Ac4Cd4As3PO4 [I4mm]
functional: SevenNet-0 (machine-learned potential)
E_f: -1.83 eV per atom

AuMnO3(100) surface [P2_1/m], thickness t = 17.8 Å
functional: HSE06 hybrid DFT
remark: not the ground state
largest single-site spin moment (m_max): 3.465 Bohr magnetons

Ga6Ni4Ba [P-6m2], neutral vacant Ga site (12-fold site), 33-atom host supercell, chemical potentials taken from the elemental phases
functional: r²SCAN+rVV10
E_f: 1.63 eV

Ti3Co5B2 [P4/mbm], neutral C interstitial, 40-atom cell
functional: r2SCAN meta-GGA
max. displacement of host atoms: 0.300 Å

Ag2In [Pnma], (010) surface, 8.4 Å film
functional: HSE06 hybrid DFT
calculated electronic band gap: 0.00 eV

GaW3 [Pm-3n]
functional: r2SCAN meta-GGA
average volume per atom: 15.4 Å³ per atom

InScO3 [R-3], Cl dopant on an O site, with 16.7% chlorine
functional: r2SCAN meta-GGA
remark: doubtful: the moment doesn't fit the electron count, so bands are partly filled on this k-mesh
calculated maximum gap around the Fermi energy: 2.123 eV
calculated gap between the highest occupied and lowest unoccupied levels: 0.000 eV

BeGePAs [Cc], neutral Be-on-Ge antisite, 40-atom cell
functional: HSE06 hybrid DFT
calculated maximum gap around the Fermi energy: 1.243 eV
calculated gap between the highest occupied and lowest unoccupied levels: 0.000 eV